According to HSEsol, double perovskite Ba2MgWO6 [Fm-3m] (remark: the highest of several) has a longitudinal-optical (LO) phonon frequency at the Brillouin zone center of 732 cm^-1. According to r2SCAN+D3, orthorhombic Sb₂Se₃ (remark: the highest of several in any direction) has a longitudinal-optical (LO) phonon frequency at the Brillouin zone center of 232 cm^-1. At the DFT-HSE06 level, rhombohedral CrBr₃ (remark: the highest of several in any direction) shows a longitudinal-optical (LO) phonon frequency at the Brillouin zone center of 318 cm^-1. At the DFT-PBE level, the platinum selenide PtSe₂ [P3̄m1] (remark: it relaxed far from the starting structure; the highest of several in any direction) shows a longitudinal-optical (LO) phonon frequency at the Brillouin zone center of 222 cm^-1. At the revTPSS level, the ytterbium telluride YbTe [Fm3̄m] (remark: the same as its TO mode, since it is a metal in this method) shows a longitudinal-optical (LO) phonon frequency at the Brillouin zone center of 128 cm^-1. Measurements on it find a zone-centre LO phonon of 145 cm⁻¹ (IR). According to revPBE+D3, 3R-CuGaO₂ (remark: the highest of several in any direction) has a longitudinal-optical (LO) phonon frequency at the Brillouin zone center of 731 cm^-1. At the B3LYP level, wolframite NiWO₄ (remark: the highest of several in any direction) shows a longitudinal-optical (LO) phonon frequency at the Brillouin zone center of 895 cm^-1. At the r2SCAN+D3 level, layered LiCoO₂ (remark: the highest of several in any direction) shows a longitudinal-optical (LO) phonon frequency at the Brillouin zone center of 695 cm^-1. At the DFT-HSE06 level, Ba3V2O8 [R-3m] (remark: the highest of several in any direction) shows a longitudinal-optical (LO) phonon frequency at the Brillouin zone center of 961 cm^-1. At the r2SCAN0 level, trigonal Li₂ZrF₆ (remark: the highest of several in any direction) shows a longitudinal-optical (LO) phonon frequency at the Brillouin zone center of 650 cm^-1. According to HSE06+D3, Ca(OH)2 [P-3m1] (remark: the highest of several in any direction) has a longitudinal-optical (LO) phonon frequency at the Brillouin zone center of 3887 cm^-1. At the r2SCANh level, tetragonal Na₃SbS₄ (remark: the highest of several in any direction) shows a longitudinal-optical (LO) phonon frequency at the Brillouin zone center of 411 cm^-1. At the B3LYP level, 1T-PtS₂ (remark: it relaxed far from the starting structure; the highest of several in any direction) shows a longitudinal-optical (LO) phonon frequency at the Brillouin zone center of 332 cm^-1. At the PBE+D3 level, Sc3CrO6 [R-3] (remark: the highest of several in any direction) shows a longitudinal-optical (LO) phonon frequency at the Brillouin zone center of 710 cm^-1. At the PBE+U level, GdFeO₃ perovskite (remark: the highest of several in any direction) shows a longitudinal-optical (LO) phonon frequency at the Brillouin zone center of 582 cm^-1. At the B3LYP level, tetragonal AgGaS₂ (remark: the highest of several in any direction) shows a longitudinal-optical (LO) phonon frequency at the Brillouin zone center of 374 cm^-1.